First-principles data

We ran r²SCAN-D4/SMD//B3LYP-D4 on the aqueous cleavage of the Zn-O bond of Zn(OH)(H2O)2-OZn(OH)(H2O)2 (a cluster model of an oxide of In, Ga, Zn or Sn, such as IGZO or ITO) by acid hydrolysis with H3O⁺ (3 further explicit waters, etchant at 1 mol/L, hydrolysis) (remark: this method missed its lab check; a structure keeps a stray imaginary mode; includes the metal's uptake of water; the metal may hold too few waters; forms with a further bridge, which can be much lower, were left out) and found that its free energy of the pre-reaction complex with respect to the isolated reactants at 25 °C is -48.5 kJ/mol.

We ran r²SCAN ΔSCF on r²SCAN+rVV10 geometries on a surface Cu atom (bonded to 9 Cu, and to Mg of the adsorbate; level with the adsorbate-free surface's top heavy atom; one of 3 alike) beside reacted MgCp2 (split into C5H5Mg (on Cu) and C5H5 (on Cu)) on clean (111) surface of copper (coverage 1.14 per nm²) (remark: its lab check passed, but had no case like this; other products may be lower) and found that its Cu 2p3/2 binding energy (referenced to the Fermi level, calibrated to one measured line) is 932.75 eV, its Cu 2p3/2 core-level shift with respect to the substrate line is -0.06 eV, its initial-state part of BE(Cu 2p3/2) − BE(substrate Cu 2p3/2) is -0.06 eV and its final-state term of ΔE<sub>B</sub>(Cu 2p3/2) relative to the substrate peak is 0.00 eV.

When the reaction Si-O + HF → Si-F + H-O of one molecule with one Si-O bond in B-doped silica glass with B/Si = 4/15 (simulated as Si<sub>30</sub>B<sub>8</sub>O<sub>72</sub>) (mean over 3 typical bonds) is calculated with rev-vdW-DF2 on r²SCAN+rVV10 geometries (remark: the same calculation in r2SCAN+rVV10 missed its lab check on reaction energies; the glass is a bond-switching model), the net reaction energy E<sub>rxn</sub> (reference: molecule in vacuum and empty glass matrix, negative values favorable) is 0.20 eV.

We ran ωB97M-V//ωB97X-D3(BJ) on gaseous N2 (name: nitrogen) and found that its E(cation//cation) − E(cation//neutral) is -0.01 eV.

When the reaction Co(iPr-amd)* → Co* + iPr-amd* on Co/Si-terminated CoSi2(110) (iPr-amd: N,N'-diisopropylacetamidinate) is calculated with optB88-vdW//rev-vdW-DF2 (remark: the same calculation in rev-vdW-DF2 missed its lab check), the energy barrier for the surface reaction from the adsorbed initial state is 0.40 eV.

When one impact of a neutral 12 eV H atom on bare Si(100) p(2x2) slab with tilted dimers (incident along the normal, aimed at a point 0.1 Å from the middle of the widest gap between the top atoms, on a line that passes 2.00 Å from Si 1.4 Å below the top and 0.10 Å from Si 2.7 Å below the top, slab at 0 K, depths below the host's highest atom, negative above it) is calculated with r²SCAN molecular dynamics (remark: one trajectory, not a mean), the slab KE at t = 7.9 fs is 1.69 eV, the slab KE at t = 9.2 fs is 1.72 eV, the slab KE at t = 12 fs is 1.56 eV, the slab KE at t = 13.4 fs is 1.45 eV, the slab KE at t = 14.8 fs is 1.33 eV and the slab KE at t = 17.7 fs is 1.07 eV.

When a Te-for-O substitution in α-quartz silica (space group P3<sub>2</sub>21) (charge 0, atom: O with 2 Si at 1.61 to 1.63 Å, 3.5 Å from the defect) is calculated with HSE06 ΔSCF on r²SCAN geometries (remark: such values missed their lab check), the O 1s XPS chemical shift relative to the defect-free host is -0.05 eV.

When a K-for-Ga substitution in wurtzite gallium nitride (in its lowest form at each charge) is calculated with r²SCAN (remark: not checked against measurements), the Ω<sub>rel</sub> for q = -2 with E<sub>F</sub> at the valence-band maximum is 15.5 Å3, the relaxation volume (charge state -2, electron reservoir at the CBM) is 4.1 Å3, the linear strain dependence of the formation energy under in-plane biaxial tension on (001), defect charge -2, Fermi level pinned at the valence band edge is -271 meV/% and the first derivative of the defect formation energy with respect to tensile strain, [100] uniaxial stress, q = -2, Fermi level pinned at the top of the valence band is -91 meV/%.

When the reaction CH3CH(CH3)CH(CH3)CH3* → CH3CH(CH3)C(CH3)CH3* + H* on Ru(10-15) is calculated with r²SCAN+rVV10//rev-vdW-DF2 (remark: the same calculation in rev-vdW-DF2 missed its lab check), the energy barrier for the surface reaction from the adsorbed initial state is 0.40 eV and the transition-state level on the energy profile, with the gas-phase reactant as zero is -0.81 eV.

When Ta on W's site in W (space group Im-3m) is calculated with r²SCAN (remark: the same calculation in PBEsol missed its lab check), the one third of the trace of the isotropic elastic dipole tensor, Tr(P)/3 (positive if the defect expands the lattice) is 3.2 eV.

We ran r²SCAN on HSE06 geometries on a vacancy of Al in α-Al2O3 (space group R-3c) (charge +2, spin 3/2, about C1 symmetry) (remark: a lower, rearranged state exists; the state is in doubt) and found that its integrated spin density summed over all Al sites is -0.04 electrons and its integrated spin density summed over all O sites is 3.04 electrons.

When a single Cl-for-O substitution in amorphous-phase InGaZnO<sub>4</sub> (at an O site originally bonded to Zn at 1.96 Å, In at 2.03 Å, In at 2.08 Å, Fermi level at the conduction band minimum, against ½Cl2 and ½O2) is calculated with HISS (remark: a learned potential made the glass; not checked against measurements; one site in one model), the defect formation energy, q = +1 is 1.83 eV.

We ran r²SCAN on an O atom (bonded to 1 In and 2 Ga at 1.81 to 2.20 Å) in amorphous indium gallium zinc oxide with an atomic ratio of In:Ga:Zn = 1:2:1 (defect-free, quenched sample 4) (remark: such values missed their lab check; a learned potential made the glass) and found that its C_Q(¹⁷O) is -3.81 MHz and its EFG asymmetry parameter η is 0.79.

We ran r²SCAN on the Σ37 (610)[001] symmetric tilt grain boundary in bcc Mo and found that its radius of the largest sphere that contains no nucleus is 2.33 Å.

When a free-standing (100) film of 6 cation layers cut from antipolar orthorhombic (Pbca) HfO2 (indexed on a 10.0 × 5.2 × 5.0 Å cell, in-plane lattice relaxed, with areas as cut, bare) is calculated with HSE06 on r²SCAN+rVV10 geometries (remark: not checked against measurements; the k-mesh can miss a band edge), the average ionization potential of the two surfaces is 8.21 eV, the E<sub>ea</sub> averaged over the two sides is 2.85 eV and the calculated band gap E<sub>g</sub> (counting any surface states) is 5.4 eV.

We ran RPBE on a Si vacancy in palladium silicide (Pd<sub>2</sub>Si) (space group P-62m) (remark: the same calculation in r2SCAN missed its lab check on diffusion in compounds; the crystal distorts easily, so it may depend on the cell) and found that its E<sub>m</sub> along c is 0.01 eV and its defect formation energy plus migration barrier along the c axis, stoichiometric crystal at 300 °C is 1.32 eV.

We ran r²SCAN on O vacancy with added F near the amorphous SiO<sub>2</sub>/amorphous InGaZnO<sub>4</sub> interface (1.6 Å into the amorphous SiO2 from interface 1) (remark: one site in one model; includes a wider rearrangement of the stack; not checked against measurements) and found that its binding energy of F relative to a free F atom (positive if bound), Fermi level at the VBM of amorphous InGaZnO<sub>4</sub> is 3.99 eV, its energy released on binding a free F atom, with the Fermi level at mid-gap of amorphous InGaZnO<sub>4</sub> is 4.75 eV and its fluorine binding energy (positive when bound, relative to the free atom) for E<sub>F</sub> at the bottom of the conduction band of amorphous InGaZnO<sub>4</sub> is 5.50 eV.

When the mean line of the regular Si atoms inside the amorphous SiO2 in a stack of HfO<sub>2</sub> (monoclinic, (001) orientation) on SiO<sub>2</sub> (amorphous) is calculated with HSE06 ΔSCF (remark: one small model of the interface), the core-level Si 2p binding energy (from the valence band maximum of monoclinic HfO2, calibrated to one measured line) is 100.25 eV.

When an added carbon atom in amorphous Ta<sub>2</sub>N (mean over cells, at the most stable site) is calculated with r²SCAN (remark: a learned potential made the glass), the distance from C to the nearest host atom is 2.16 Å and the coordination number of C is 6.3.

We ran r²SCAN+SOC + Boltzmann transport with a constant relaxation time on Bi<sub>3</sub>Ni (space group Pnma) (r2SCAN structure, axes b < a < c) (remark: the same calculation in r2SCAN missed its lab check on Hall coefficients for a constant mean free path; without dispersion, so weakly bound layers or chains may lie too far apart; a component's sign depends on the scattering that is assumed; so anisotropic that a polycrystal's value can lie far from the mean) and found that its ordinary Hall effect (OHE) coefficient in a weak a-axis magnetic field at 295 K (negative for electrons) is 2.30 ×10⁻¹⁰ m³/C, its low-field ordinary Hall constant at 295 K for a field applied along the b direction (positive if hole-like) is -17.5 ×10⁻¹⁰ m³/C, its low-field ordinary Hall coeff. (295 K, B ∥ c, n-type negative) is 4.56 ×10⁻¹⁰ m³/C and its ordinary R<sub>H</sub> at 295 K (low-field limit, directional average, negative if electron-like) is -3.54 ×10⁻¹⁰ m³/C.

When shear displacement of 1/6[11-2] across the (111) slip plane in aluminum arsenide (AlAs) (space group F-43m) (in the glide set, with 2×10²⁰ free holes per cm³) is calculated with HSE06 on r²SCAN geometries (remark: not checked against measurements), the unstable stacking energy, atoms relaxed only perpendicular to the fault plane is 1248 mJ/m² and the γ-surface energy at the full slip vector, atoms relaxed only perpendicular to the slip plane is 21.3 mJ/m².

We ran LAK on r²SCAN geometries on an H atom (of a hydroxyl; nearest O at 0.978 and 2.04 Å; its O has In at 2.16 Å (which has 5 O), In at 2.43 Å (6 O), In at 2.44 Å (6 O)) at interstitial H (charge -1; as a hydroxyl; nearest metals In at 2.7 Å, In at 2.7 Å, In at 2.8 Å, In at 3.0 Å and In at 3.1 Å) in amorphous In2O3 (remark: such values missed their lab check, which had only other elements; a learned potential made the glass; it may ionize in a larger cell; metals trap two of the electrons, and in HSE06 such forms are almost never as stable as charge +1) and found that its quadrupolar coupling C_Q(²H) is 0.255 MHz and its EFG asymmetry parameter η is 0.05.

We ran DFT-LDA on polar orthorhombic (Pca21) ZrO2 with Te on 3.12% of the cation sites (stress-free, one quasi-random Zr31TeO64 cell) and found that its tr(ε^S)/3 (static, relative) is 25.3, its static dielectric constant along the long a axis at fixed strain is 22.5, its κ along b (static, fixed strain) is 27.6 and its clamped static relative permittivity along the polar axis c is 25.6.

When the CHCHCHCHC* → CHCHCHC* + CH* step on ruthenium/silicon-terminated CsCl-type RuSi(110) is calculated with rev-vdW-DF2, the breaking C–C bond length in the transition state is 1.98 Å, the magnitude of the imaginary vibrational wavenumber at the saddle point, slab kept rigid is 256 1/cm, the total net Bader charge of the adsorbed species in the TS geometry is -2.01 e and the ZPE correction to E<sub>a</sub>,fwd is -0.08 eV.